Crystal & Symmetry & Case & Functional & Remark & Result \\
\hline
bixbyite indium(III) oxide & Ia$\bar{3}$, #206 & indium-site hafnium paired with indium-site magnesium (HfIn–MgIn), charge +1, spin 1/2, on the In site with 6 O at a mean 2.18 Å and the In site with 6 O at a mean 2.19 Å, about C1 symmetry, nucleus: In with 5 O at 2.09 to 2.19 Å, 2.58 Å from the atom with the most spin & HSE & the isotropic part lacks core polarization & ¹¹⁵In isotropic hyperfine constant -215 MHz; ¹¹⁵In dipolar hyperfine coupling T (A∥ = A$_{iso}$ + 2T) 1.70 MHz \\
the reaction SiH4* + Cl* → SiH3* + HCl* on Ni-terminated δ-Ni2Si(100) (axes b < a < c) precovered with 5.7 Cl per nm² & - & 1.05 nm² cell & harmonic transition-state theory on r2SCAN+rVV10//rev-vdW-DF2 & the same calculation in rev-vdW-DF2 missed its lab check on clean surfaces' barriers; the barrier may be too high, as the path starts above the reactants' lowest state & log10 of the forward rate constant in s⁻¹ at 200 °C, per site at unit coverages -5.2; log10 of the forward rate constant in s⁻¹ at 300 °C, per site at unit coverages -1.9; log10 of the forward rate constant in s⁻¹ at 400 °C, per site at unit coverages 0.4 \\
In-Ga-Zn oxide (amorphous, 3:1:2 metal atomic ratio) & - & In atom (neighbours O at 2.05, 2.08, 2.09, 2.14 and 2.29 Å; nearest metal Ga at 3.03 Å; 2.59 Å from the defect) at an O vacancy (charge +2; the missing O was bonded to 1 In, 1 Ga and 1 Zn; nearest metals Zn at 1.8 Å, Ga at 2.0 Å, In at 2.6 Å, In at 3.3 Å and In at 3.4 Å) & HSE06 on r2SCAN geometries & such values missed their lab check, which had only other elements; a learned potential made the glass; the structure isn't a minimum in HSE06 & ¹¹⁵In quadrupolar coupling constant C_Q 272 MHz; quadrupolar asymmetry parameter η$_{Q}$ 0.37 \\
hafnium mononitride (HfN) & Fm$\bar{3}$m, #225 & isolated 2.93 nm thick (100) slab, number of atomic layers: 13, T: 300 K, transport axis: [001] & r²SCAN & not checked against measurements & Sharvin conductance per unit width with E$_{F}$ shifted by -0.2 eV 33.8 G₀/nm; Sharvin conductance per unit width with E$_{F}$ shifted by -0.1 eV 34.9 G₀/nm; Sharvin conductance per unit width with E$_{F}$ shifted by +0.1 eV 35.3 G₀/nm; Sharvin conductance per unit width with E$_{F}$ shifted by +0.2 eV 36.1 G₀/nm \\
orthorhombic (Pca2_1) ZrO$_{2}$(001) ferroelectric capacitor with W(110) electrodes at zero bias & - & 8 cation planes thick, bcc W strained to fit the film, abrupt single-domain model, polarization counted from cubic fluorite, with 1/2 N added for each outermost cation at its top interface, polarized away from the top interface, at the interface that the polarization points toward & r2SCAN+rVV10 & not checked against measurements & vertical distance between the outermost film cations and the electrode's surface plane 2.56 Å; interface-plane rumpling on the electrode side 0.34 Å; net Bader charge on the half of the electrode adjacent to the interface 0.04 e/nm²; avg. Bader charge, outermost film O -1.26 e; z(outermost O) − z(outermost cations) in the film (z pointing outward) 0.92 Å \\
lanthanum-doped tetragonal HfO$_{2}$ (space group P42/nmc) with La on 6.25% of its cation sites and compensating vacancies on 1.56% of its O sites & - & ε$_{xx}$ = ε$_{yy}$ = 0% referred to the polar phase's (001) plane, this phase's own lowest-energy orientation, one SQS realization, Hf$_{30}$La$_{2}$O$_{63}$ & r2SCAN+rVV10 & the tetragonal cell is distorted, and is tetragonal only on average & volume per cation site 34.04 Å³; mean in-plane stress (tensile positive) 1.8 GPa \\
cobalt (Co) & P6$_{3}$/mmc, #194 & cleavage fracture on a (0001) plane decorated with Hf_Co substitutional defects, 1 Hf per 4 primitive in-plane unit cells (planar density 4.78 × 10¹⁴ cm⁻²), electrically neutral cell, fracture plane between layers initially 1.98 Å apart & RPBE on rescaled PBEsol geometries & not checked against measurements & change in work of separation per Hf solute atom vs. the undoped crystal, without surface relaxation -0.19 eV; peak tensile stress in unrelaxed cleavage, approximated by the stress at PBEsol's peak-stress opening 26.9 GPa; relative change in peak traction with respect to the pure crystal, estimated at the PBEsol peak opening -7.0 % \\
tetragonal rutile stannic oxide & - & tin-site nickel (NiSn), charge +1, spin 1/2, about C2v symmetry, nucleus: Sn with 6 O at 2.02 to 2.30 Å, 2.3 Å from the atom with the most spin, mean of 2 alike & HSE & the isotropic part lacks core polarization & A(¹¹⁹Sn) principal value (smallest in magnitude) 65.0 MHz; intermediate-magnitude principal value of the ¹¹⁹Sn hyperfine tensor 68.9 MHz; principal ¹¹⁹Sn hyperfine coupling constant of largest magnitude 81.7 MHz \\
third transition state in the aqueous oxidation of the Si-H bond of SiF3-H by H2O2 with NH3 & - & 3 further explicit waters, etchant at 1 mol/L, its parts already together, multistep oxidation; at this point: H-O forms, Si-H breaks, O-O breaks and H transfer & B3LYP-D4/C-PCM & - & Si–H distance to the leaving group 1.584 Å; imaginary frequency magnitude 732 cm^-1 \\
As vacancy near the pseudomorphic In$_{0.5}$Al$_{0.5}$As/In$_{0.5}$Ga$_{0.5}$As(001) interface & - & distance into In$_{0.5}$Ga$_{0.5}$As from interface 1: 3.7 Å, first coordination shell of 2 Ga and 2 In & TASK & one site in one model; one charge is only metastable; the same calculation in HSE06 missed its lab check & thermodynamic charge transition level ε(+3/+2) referenced to the In$_{0.5}$Ga$_{0.5}$As valence band maximum -0.27 eV; thermodynamic charge transition level ε(+3/+1) referenced to the In$_{0.5}$Ga$_{0.5}$As valence band maximum -0.53 eV; thermodynamic charge transition level ε(+2/+1) referenced to the In$_{0.5}$Ga$_{0.5}$As valence band maximum -0.79 eV \\
near-interfacial H_i defect in an a-HfO$_{2}$/a-Al$_{2}$O$_{3}$ stack & - & 5.8 Å from interface 1 in a-HfO$_{2}$, bonded to 1 O for q = +1 and to 3 Hf for q = -1, E$_{F}$ at the VBM of a-HfO$_{2}$, relative to H$_{2}$ molecules & HISS & one site in one model; the H stays a proton, with its electrons on the stack's own atoms; not checked against measurements & E$_{f}$ (q = 0) 1.42 eV \\
HfS2 (P-3m1) with As on 2.08% of the S sites (6.2×10²⁰ cm⁻³) & - & bulk layered crystal, periodic array of neutral dopants, at the undoped r2SCAN+rVV10 lattice, no spin-orbit coupling & LAK on r2SCAN+rVV10 geometries & not checked against measurements; the valence band edge is ill-defined & mean energy of the majority-spin As p level in the valence band (above the valence band edge) -0.10 eV; bottom of the majority-spin As p level in the valence band (above the valence band edge) -0.31 eV; top of the majority-spin As p level in the valence band (above the valence band edge) -0.020 eV; filling of the majority-spin As p level in the valence band 100 %; share on As of the majority-spin As p level in the valence band 27 % \\